Calculated properties

inward oxygen diffusion at WSi2(112) (tetragonal phase, Si-terminated), the most weakly bound atom of an adsorbed layer of 9.7 O atoms/nm² (8 per cell), with the others left on the surface, from its most stable site on the surface to that up to 2.15 Å deep by RPBE + harmonic transition-state theory on rescaled rev-vdW-DF2 geometries and vibrations (remark: not checked against measurements; the layer reconstructs the surface, and other reconstructions may be lower) -> log10 k (k in s⁻¹) at 200 °C -8.4, log10 k (k in s⁻¹) at 300 °C -4.7, log10 k (k in s⁻¹) at 400 °C -2.0
GaN (P63mc), Y substituting for Ga at the I1 intrinsic stacking fault on (0001), charge 0 by HSE06 on r²SCAN geometries (remark: not checked against measurements) -> ΔE_seg (site adjacent to the fault plane, nearest position, negative = segregation favored) -0.001 eV, minimum segregation energy among sites near the fault, negative if attractive 0.004 eV
otherwise H-covered 4H-SiC(11-20), reaction BH2* → BH* + H* (decomposition of an adsorbed fragment; the group's H moves to a surface C atom that is bonded to its site) at two bonded surface atoms (Si-BH2 and bare C), 1.07 nm² cell by transition-state theory on RPBE//r²SCAN+rVV10 (remark: r2SCAN+rVV10 missed its lab check on barriers; other bonds change too; the surface rearranged as it relaxed) -> log₁₀ of the first-order rate constant for crossing the barrier from the start of the path, in s⁻¹, at 1100 °C 6.6, log₁₀ of the first-order rate constant for crossing the barrier from the start of the path, in s⁻¹, at 1350 °C 7.7, log₁₀ of the first-order rate constant for crossing the barrier from the start of the path, in s⁻¹, at 1600 °C 8.4
gaseous MoCp(CO)(NO), name: carbonyl(cyclopentadienyl)(nitrosyl)molybdenum by ωB97M-V//ωB97X-D3(BJ) -> Mo 4d contribution to the orbital occupied by the extra electron at the optimized anion geometry 59 %, C 2p contribution to the orbital occupied by the extra electron at the optimized anion geometry 23 %, O 2p contribution to the orbital occupied by the extra electron at the optimized anion geometry 15 %, rms radius of the added electron's orbital at the anion equilibrium geometry 1.7 angstrom
gaseous W(vinyl)Cl5, name: pentachloro(vinyl)tungsten by ωB97M-V without VV10//ωB97X-D3(BJ) (remark: not checked against measurements) -> mean static electronic polarizability volume α′ 23.0 Å³
W in place of one Ir atom 2.3 Å below the Al/Ir-terminated IrAl(110) surface by r²SCAN+rVV10 on rescaled rev-vdW-DF2 geometries (remark: the same calculation in rev-vdW-DF2 missed its lab check on pure metals) -> substitution energy of W for Ir relative to bulk W and bulk Ir 3.15 eV, impurity segregation energy, E(this site) − E(same site type 4.4 Å deep) -0.12 eV
Si-O bond-breaking reaction in wet etching of As-doped oxide (modeled as a SiF3-OAs(OH)2 cluster) by aqueous HF2⁻, 3 further explicit waters, etchant at 1 mol/L, associative path by PBE0-D3(BJ)/SMD//B3LYP-D4 (remark: this method missed its lab check) -> effective activation Gibbs energy at 25 °C (maximum rise above the lowest preceding minimum, reactants included) 34.5 kJ/mol, log10 of the Eyring rate constant per bond (s⁻¹) at 25 °C and 1 M etchant 6.8
β-Ga2O3, V(O)–V(Ga) pair, charge -1, on the Ga site with 4 O at 1.84 to 1.87 Å, the Ga site with 4 O at 1.84 to 1.87 Å, the O site with 3 Ga at 1.84 to 1.94 Å and the Ga site with 4 O at 1.84 to 1.87 Å, atom: O with 3 Ga at 1.89 to 1.94 Å, 2.0 Å from the defect by PBEsol ΔSCF on r²SCAN geometries (remark: such values missed their lab check) -> O 1s XPS chemical shift vs. the equivalent site in the defect-free crystal -1.56 eV, O 1s XPS chemical shift vs. the mean of all oxygen sites in the defect-free crystal -1.45 eV
free pair of neutral argon and cesium atoms, lowest electronic state found, relative to the separate atoms by scalar-relativistic PBE0 (remark: not checked against measurements) -> pair interaction energy at an interatomic distance of 0.25 Å 10140.7 eV, pair interaction energy at an interatomic distance of 0.3 Å 6650.1 eV, pair interaction energy at an interatomic distance of 0.35 Å 4485.7 eV, pair interaction energy at an interatomic distance of 0.4 Å 3154.7 eV, pair interaction energy at an interatomic distance of 0.45 Å 2301.7 eV, pair interaction energy at an interatomic distance of 0.5 Å 1729.8 eV
H2* dissociation to 2 H* on Rh(111) pre-covered with 7.9 O atoms/nm², 1.01 nm² cell by harmonic transition-state theory on optB88-vdW//rev-vdW-DF2 (remark: the same calculation in rev-vdW-DF2 missed its lab check on clean surfaces' barriers; the layer rearranges into a higher form than its reference, and a lower one may exist; the search may have missed a lower arrangement of the layer; getting through the layer probably has a higher barrier) -> log10 of the forward rate constant in s⁻¹ at 200 °C 6.9, log10 of the forward rate constant in s⁻¹ at 300 °C 7.5, log10 of the forward rate constant in s⁻¹ at 400 °C 7.9, log10 k_b (s⁻¹ per site, unit coverages) at 300 °C 9.2, log10(reaction probability per collision from the gas) at 300 °C, site blocking by the layer ignored -3.9
Cl on O's site in amorphous Ga-Zn oxide (Ga:Zn = 1:1), at an O site originally bonded to Ga at 1.83 Å, Ga at 1.88 Å, Zn at 1.99 Å, Fermi level at the conduction band minimum, against ½Cl2 and ½O2 by hybrid DFT (HSE06) (remark: a learned potential made the glass; not checked against measurements; one site in one model) -> formation energy in charge state -1 2.79 eV
amorphous SiO2 surface with an OH density of 4.1 nm⁻², reaction O-[C3H9Si]* + Hf(OiPr)4 → O-Hf(OiPr)3* + [C3H9Si]OiPr (Hf(OiPr)4 = tetraisopropoxohafnium) at a full inhibitor layer of (dimethylamino)trimethylsilane (bound by SiMe3(NMe2) + H* → SiC3H9* + C2H7N; 2.8 per nm²), 1.45 nm² cell by HSE06-D3(BJ)//r²SCAN+rVV10 (remark: not checked against measurements; an unconfirmed saddle; one patch of a glass that a learned potential made; the slab has a lower form) -> transition-state level, with the zero of energy at the separated reactants 1.48 eV, reaction barrier from the adsorbed state 2.39 eV
gaseous Al(acac)3, name: tris(acetylacetonato)aluminium by r²SCAN-D4//ωB97X-D3(BJ) (remark: not checked against measurements) -> ionisation energy (vertical) 7.41 eV, adiabatic ionization energy 7.47 eV, adiabatic electron affinity (AEA) 0.27 eV, VDE (anion) 0.63 eV
reaction MoCp(CO)2* → MoCp(CO)* + CO* on Mo(111) by r²SCAN+rVV10//rev-vdW-DF2 (remark: the same calculation in rev-vdW-DF2 missed its lab check; the saddle has no imaginary mode on a rigid slab) -> intrinsic activation energy of the surface step, from the adsorbed reactant 0.33 eV
gaseous ZrF(NMe2), name: (dimethylamido)fluorozirconium by ωB97M-V//ωB97X-D3(BJ) (remark: not checked against measurements; a ground state's spin is unsure) -> ionisation energy (vertical) 6.21 eV, adiabatic ionization energy 6.00 eV, EA (vertical) 0.67 eV, adiabatic electron affinity (AEA) 0.77 eV
an O vacancy holding one H in amorphous In-Ga-Zn oxide (In:Ga:Zn = 4:2:3) by DFT (r2SCAN) (remark: a learned potential made the glass; not checked against measurements; the RPA puts such levels lower in energy; leaves out sites that trap nothing; some of its traps are shallow in r2SCAN, and may ionise in a larger cell) -> transition energy E(+1/-1), standard deviation over sites 0.23 eV, std. dev. of ε(+1/-1) across sites, each charge state taken after any hop to lower energy 0.18 eV
Bi adatom on free-standing 1H-WS2 monolayer with a WS_3 vacancy cut from the upper face, one W removed with three of its S neighbours by rev-vdW-DF2 on r²SCAN+rVV10 geometries (remark: the same calculation in r2SCAN+rVV10 missed its lab check) -> E_bind at the most favourable binding site, free-atom reference, positive when bound 2.51 eV, energy of the transition state for crossing the sheet, with the free atom as zero -0.78 eV, ΔE_min (ref. adatom on pristine sheet) -2.18 eV, saddle-point energy for permeation through the sheet, relative to an adatom on the pristine sheet -0.45 eV
Sc-doped antipolar orthorhombic Pbca Hf0.5Zr0.5O2 with 6.25% Sc on the cation sites and 1.56% charge-compensating O vacancies on the O sites, clamped to the polar phase's (111) plane at +2% biaxial strain, in its own lowest orientation, one quasi-random Hf15Zr15Sc2O63 cell by DFT-PBEsol (remark: not checked against measurements) -> pseudocubic lattice parameter, shortest axis 5.055 angstrom, second-longest pseudocubic lattice parameter 5.114 angstrom, longest edge of the pseudocubic cell 5.262 angstrom
t-ZrO2, point defect F(O) by DD-RSH-CAM -> closest fluorine–zirconium distance, charge state +1 2.17 angstrom, F dopant offset from the lattice site at q = +1 0.12 angstrom, closest fluorine–zirconium distance, charge state -1 2.12 angstrom, F dopant offset from the lattice site at q = -1 0.43 angstrom
amorphous oxide of In and Zn in the atomic ratio 1:2, O atom (neighbours Zn at 2.00 Å (which has 4 O), Zn at 2.10 Å (4 O), In at 2.13 Å (5 O), In at 2.24 Å (6 O); 2.61 Å from the defect) at interstitial H (charge 0; as H on metal; nearest metals Zn at 1.7 Å, Zn at 1.8 Å, Zn at 2.5 Å, Zn at 3.1 Å and In at 3.3 Å) by DFT (r2SCAN) (remark: a learned potential made the glass; the structure isn't a minimum in HSE06; this form is never the stable one in HSE06) -> Fermi contact coupling A_iso of ¹⁷O -13.7 MHz, smallest-magnitude principal value of the ¹⁷O hyperfine tensor -1.2 MHz, intermediate-magnitude ¹⁷O A-tensor principal component -1.5 MHz, principal value of A(¹⁷O) with the largest magnitude -38.3 MHz
amorphous In-Ga-Zn-O (In:Ga:Zn = 2:2:1), In atom (bonded to 6 O at 2.12 to 2.48 Å), defect-free, quenched sample 5 by r²SCAN with semicore states (remark: such values missed their lab check, which had only other elements; a learned potential made the glass) -> ¹¹⁵In NQCC (C_Q) -195 MHz
amorphous In-Ga-Zn-O (In:Ga:Zn = 2:1:3), In atom (neighbours O at 2.11, 2.13, 2.16, 2.19 and 2.19 Å; nearest metal Zn at 2.93 Å; 2.36 Å from the defect) at an O vacancy (charge +1; the missing O was bonded to 2 In and 2 Zn; nearest metals In at 1.9 Å, Zn at 2.1 Å, In at 2.4 Å, Zn at 2.5 Å and Zn at 3.5 Å) by HSE06 on r²SCAN geometries (remark: a learned potential made the glass; this form is never the stable one in HSE06) -> s-like net spin within the atom's PAW radius 0.002 electrons, p-electron spin moment of the atom within its PAW sphere 0.003 electrons, d spin density integrated over the atom's PAW sphere 0.003 electrons
gas-phase reaction NiCp(NO) → NiCp + NO by a collision-limit estimate on r²SCAN-D4//PBE0-D3(BJ) with Lindemann falloff (remark: not checked against measurements; the program warned about an electronic state) -> log10 of the upper-bound rate coefficient in s⁻¹ (300 °C, 100 Pa N2 buffer gas) -14.9
bare Cu(100), Si atom (in C3H9Si; bonded to 3 C, and to 2 Cu of the surface) of the adsorbed product of the step SiMe3(NMe2) → SiMe3* + NMe2*, coverage 0.99 per nm² by PBEsol ΔSCF on r²SCAN+rVV10 geometries (remark: its lab check passed, but had no case like this; the product may have lower forms) -> Si 2p3/2 BE (vs. E_F, one-point calibration to experiment) 99.69 eV
an intermediate of the gas-phase ligand exchange TaF5 + BH3 → TaHF4 + BH2F, singlet, with both the old and the new bonds by PW6B95-D3(BJ)//ωB97X-D3(BJ) (remark: not checked against measurements) -> H − H(separated reactants) at 298 K -63.0 kJ/mol
gaseous Zn(NMe2)⁺, triplet, cation of: (dimethylamido)zinc by ωB97M-V//ωB97X-D3(BJ) (remark: the singlet is spin-contaminated, so the true gap is probably about twice this) -> relative electronic energy of the singlet (triplet = 0) 0.12 eV
aqueous cleavage of the Si-O bond of Si(OPO(OH)2)(OSiH3)2-OSiH3 (a cluster model of SiO2) by F⁻, 3 further explicit waters, etchant at 1 mol/L, associative path by ωB97M-V/SMD//B3LYP-D4 (remark: this method missed its lab check) -> contribution of the gas-phase electronic energy to Δ‡G at T = 25 °C -28.0 kJ/mol, solvation part of ΔG_act (continuum model, T = 25 °C) 60.8 kJ/mol, zero-point energy contribution to the Gibbs free energy of activation at 25 °C -9.5 kJ/mol, thermal enthalpy component of the free energy barrier at 25 °C -1.3 kJ/mol, −TΔ‡S (25 °C) 2.1 kJ/mol
the reaction Cu(acac)2* → Cu(CH3C(O)CHC(CH2)O)(acac)* + H* on Al-terminated θ-CuAl2(001) precovered with 21.9 Cu per nm², 1.83 nm² cell, acac: acetylacetonate by harmonic transition-state theory on rev-vdW-DF2 (remark: this method missed its lab check on clean surfaces' barriers; the surface itself rearranges; the layer rearranges into a lower form than its reference; an adsorbed state may be short-lived; it may split as it lands; counts from the reactant's rearranged layer; the top may be too high, as its layer is in a higher form than the reactant's; the layer is metastable; may be too fast, as any rise to the separated fragments isn't counted) -> log10 of the forward rate constant in s⁻¹ at 200 °C 3.1, log10 of the forward rate constant in s⁻¹ at 300 °C 4.6, log10 of the forward rate constant in s⁻¹ at 400 °C 5.7
NiSi (Pnma), MnP-type structure, axes b < a < c, in tension along [001], other stresses relaxed by DFT-PBEsol (remark: not well converged with the k-mesh, so an early peak may not be real) -> true stress in tension at 6.2% strain 6.38 GPa, true stress in tension at 7.5% strain 7.70 GPa, true stress in tension at 10% strain 10.9 GPa
wurtzite AlN co-doped with Zn (25% of cation sites) and Sn (25% of cation sites), stress-free, one quasi-random Al24Zn12Sn12N48 cell by hybrid DFT (HSE06) (remark: this method missed its lab check) -> calculated energy band gap (counting any defect levels) 1.81 eV
fifth intermediate in the aqueous cleavage of the Si-N bond of Si(NHSiH3)(NH2)2-NHSiH3 (a cluster model of silicon nitride) by water (helped by H3PO4), 3 further explicit waters, etchant at 1 mol/L, associative path; at this point: adduct by B3LYP-D4/C-PCM -> Si-N bond distance (bond to the leaving group) 2.012 angstrom, internuclear separation R(Si–O) of the new bond 1.650 angstrom, bond angle between the newly attached and departing groups 91 °
amorphous InGaZnO4 quenched at 3 K/ps, O atom (bonded to 1 In and 2 Ga; 3.59 Å from the defect) at interstitial H (charge -1; as a hydroxyl; nearest metals Zn at 2.3 Å, Ga at 2.3 Å, In at 2.5 Å, Ga at 2.8 Å and In at 2.8 Å) by HSE06 on r²SCAN geometries (remark: such values missed their lab check; a learned potential made the glass; it may ionize in a larger cell; metals trap two of the electrons, and in HSE06 such forms are almost never as stable as charge +1) -> C_Q (e²qQ/h) of ¹⁷O 6.42 MHz